First-principles data

| Compound | Case | Theory | Remark | Decadic logarithm of the maximum rate coefficient in s⁻¹ at 300 °C in 100 Pa of N2 |
|---|---|---|---|---|
| gas-phase reaction CH3CH(CH3)CH3 → CH3CHCH3 + CH3 | - | a collision-limit estimate on CCSD(T)//PBE0-D3(BJ) with Lindemann falloff | not checked against measurements | -13.5 |
| the gas-phase reaction Pt(CH3)2(cod) → Pt(CH3)2 + cod | cod: 1,5-cyclooctadiene | a collision-limit estimate on ωB97M-V//PBE0-D3(BJ) with Lindemann falloff | not checked against measurements | -0.9 |
| gas-phase reaction CH2CHCCH → CHCHCCH + H | - | a collision-limit estimate on ωB97M(2)//PBE0-D3(BJ) with Lindemann falloff | not checked against measurements | -26.4 |
| gas-phase reaction CH3Cl → CH3 + Cl | - | a collision-limit estimate on CCSD(T)//PBE0-D3(BJ) with Lindemann falloff | not checked against measurements | -18.2 |
| the gas-phase reaction CHCCHCCF2 → CHCCHCCF + F | - | a collision-limit estimate on ωB97M-V//PBE0-D3(BJ) with Lindemann falloff | not checked against measurements | -23.8 |
| gas-phase reaction WOBr4 → WBr4 + O | - | a collision-limit estimate on CCSD(T)//PBE0-D3(BJ) with Lindemann falloff | not checked against measurements | -34.9 |
| gas-phase reaction Ru(CH2CHCHCH2)(PhEt) → Ru(CH2CHCHCH2) + PhEt | PhEt: ethylbenzene | a collision-limit estimate on r2SCAN-D4//PBE0-D3(BJ) with Lindemann falloff | not checked against measurements | -8.4 |
| gas-phase reaction CoCp(CO)2 → CoCp(CO) + CO | - | a collision-limit estimate on r2SCAN-D4//PBE0-D3(BJ) with Lindemann falloff | not checked against measurements; the products need a change of spin | 1.0 |
| gas-phase reaction Hdmap → CH3N(CH2)CH3 + CH3CHOH | Hdmap: 1-dimethylamino-2-propanol | a collision-limit estimate on PBE0-D3(BJ) with Lindemann falloff | not checked against measurements | -7.6 |
| the gas-phase reaction Pt(CH3)2(CO)2 → Pt(CH3)(CO)2 + CH3 | - | a collision-limit estimate on r2SCAN-D4//PBE0-D3(BJ) with Lindemann falloff | not checked against measurements | -4.0 |
| gas-phase reaction RhI3 → RhI2 + I | - | a collision-limit estimate on r2SCAN-D4//PBE0-D3(BJ) with Lindemann falloff | not checked against measurements; a ground state's spin is unsure; the products need a change of spin | -3.7 |
| the gas-phase reaction Al(EtCp)Cl2 → Al(EtCp)Cl + Cl | - | a collision-limit estimate on PBE0-D3(BJ) with Lindemann falloff | not checked against measurements | -25.2 |